First-principles data

formula, symmetry, case, theory, remark, "relaxation energy (charge -1, from the geometry of charge -2) [eV]", "Huang Rhys factor (charge -1, from the geometry of charge -2)", "effective phonon energy (charge -1, along the -1/-2 configuration coordinate) [meV]", "relaxation energy (charge -2, from the geometry of charge -1) [eV]", "Huang Rhys factor (charge -2, from the geometry of charge -1)", "effective phonon energy (charge -2, along the -1/-2 configuration coordinate) [meV]"
alpha-Al2O3, R-3c, "P_Al, total spin moment of 1 μB in the -1 charge state and 0 μB in the -2 charge state", HSE, such values missed their lab check, 1.85, 37, 44, 1.67, 34, 42